We ran TASK on r2SCAN geometries on crystalline Si3Ge (P-4m2) with 1.9×10²⁰ cm⁻³ of Sn impurities at 0.521% Si-site occupancy (ordered alloy, periodic neutral dopants, site beside 2 Si and 2 Ge, undoped r2SCAN lattice, site symmetry mm2, no SOC) (remark: not checked against measurements; another form is close in energy, and other methods may prefer it) and found that its number of delocalized host-band carriers per dopant atom is 0.00.
We ran HSE06 on r2SCAN geometries on 4H-SiC (P63mc) with Zn on 2.78% of the Si sites (1.3×10²¹ cm⁻³) (periodic array of neutral dopants, site beside 4 C (hexagonal), at the undoped r2SCAN lattice, site symmetry 3m, no spin-orbit coupling) (remark: not checked against measurements; another form is close in energy, and other methods may prefer it; one dopant per cell can't show mixed charge states) and found that its number of delocalized host-band carriers per dopant atom is 0.00.
We ran TASK on r2SCAN geometries on cubic SrTiO3 (Pm-3m) doped with Hf on 12.5% of the Ti sites (2.1×10²¹ cm⁻³) (non-SOC calculation, ordered array of neutral impurities, host at its undoped r2SCAN lattice constants) (remark: not checked against measurements; forms that distort the whole host were lower) and found that its number of delocalized host-band carriers per dopant atom is 0.00.
We ran LAK on r2SCAN geometries on V-doped β-Ga2O3 (C2/m, 4.17% of Ga sites substituted, 1.6×10²¹ cm⁻³) (periodically repeated neutral dopants, site with 6 O neighbors and point symmetry m, r2SCAN lattice constants of the pristine host, no SOC) (remark: not checked against measurements; one dopant per cell can't show mixed charge states) and found that its number of delocalized host-band carriers per dopant atom is 0.00.
When 4H-SiC (P63mc) with Se on 2.78% of the C sites (1.3×10²¹ cm⁻³) (periodic array of neutral dopants, site beside 4 Si (hexagonal), at the undoped r2SCAN lattice, site symmetry m, no spin-orbit coupling) is calculated with DFT (r2SCAN) (remark: not checked against measurements; another form is close in energy, and other methods may prefer it; one dopant per cell can't show mixed charge states), the number of delocalized host-band carriers per dopant atom is 0.00.
We ran TASK on r2SCAN geometries on cubic SrTiO3 (Pm-3m) doped with Ge on 12.5% of the Ti sites (2.1×10²¹ cm⁻³) (non-SOC calculation, ordered array of neutral impurities, host at its undoped r2SCAN lattice constants) (remark: not checked against measurements) and found that its number of delocalized host-band carriers per dopant atom is 0.00.